First-principles data

## Cl-loss channel forming ReO⁻ in DEA to gaseous ReOCl
PBE0-D3(BJ)//ωB97X-D3(BJ) results
remark: not checked against measurements
reaction threshold energy from thermochemistry at 0 K: 3.26 eV

## uncovered (111) face of CoSi2 with a terminal silicon–cobalt–silicon trilayer, surface Si atom (bonded to 3 Co and 2 Si, and to N of the adsorbate; level with the adsorbate-free surface's top heavy atom; one of 2 alike) beside intact adsorbed NO, coverage = 0.91/nm2
r²SCAN ΔSCF on r²SCAN+rVV10 geometries results
remark: its lab check passed, but had no case like this
Si 2p3/2 binding energy (referenced to the Fermi level, calibrated to one measured line): 99.47 eV
XPS chemical shift of Si 2p3/2 from the substrate component: 0.08 eV
ΔBE_initial(Si 2p3/2) vs. substrate peak: 0.18 eV
final-state (screening) contribution to the Si 2p3/2 binding energy shift from the substrate line: -0.10 eV